First-principles data

We ran DFT-HSE06 on monoclinic Ba3CaMoO7 in P2_1/m and found that its computed least direct gap is 3.11 eV. When Li2AlB2 in R-3m is calculated with r2SCAN with the coupling to phonons, the Sommerfeld coefficient γ in r2SCAN is 5.02 mJ/(mol K²). When hexagonal nickel hydride in P6_3/mmc is calculated with DFT-r2SCAN, the density is 7.97 g/cm³, the energy above competing phases is 15 meV/atom, the cohesive energy is 3.49 eV/atom and the states at Fermi level is 0.39 per eV per atom. When hexagonal BaNbS3 in P6_3/mmc is calculated with r2SCAN+rVV10, the volume is 23.2 Å³/atom. We ran r2SCAN, averaged at 300 K on TlRa2TaO6 in Fm-3m and found that its mean hole mass is 0.87 mₑ. We ran an optimally tuned hybrid (PBE-based, with a spin-orbit correction) on demicheleite-(I) (bismuth sulfide iodide) and found that its computed excess of the least direct gap over the band gap, by the optimally tuned hybrid is 0.02 eV. When chalcopyrite copper iron sulfide is calculated with r2SCAN+rVV10, the density-of-states mass of the electrons is 1.80 mₑ, the electron mass in the lightest direction is 1.27 mₑ, the electron mass in the heaviest direction is 1.78 mₑ, the electrons' distance to the next band at their edge is 0.28 eV, the density-of-states mass of the holes is 1.85 mₑ and the hole mass in the lightest direction is 0.79 mₑ. We ran DFT-r2SCAN on tetragonal LiAl3 in P4/mmm and found that its volume is 16.3 Å³/atom. When rhombohedral BiNi3Se6 in R-3 is calculated with DFT-r2SCAN, the volume is 22.9 Å³/atom. We ran r2SCAN+rVV10 on rhombohedral LiMg4Sb3 in R-3m and found that its formation energy is -0.56 eV/atom. We ran r2SCAN+rVV10 on triclinic LiTlBeCl6 in P1 and found that its volume is 21.9 Å³/atom. We ran linear response in r2SCAN on trigonal ScTiMo2C4 in P-3m1 and found that its electron-phonon coupling λ in r2SCAN is 1.35. When Mg2In2Te5 in P-3m1 is calculated with derived from G0W0@r2SCAN, the computed mismatch between the G0W0 gap and 1.7 eV is 0.36 eV. We ran DFT-HSE06 on rhombohedral Na3HO in R3c and found that its computed least direct gap is 3.90 eV. When Hg2AsCl in Pmma is calculated with DFT-HSE06, the computed band gap is 1.22 eV. We ran DFT-PBEsol on ZrGa2 in Imma and found that its density is 7.48 g/cm³ and its states at Fermi level is 0.17 per eV per atom.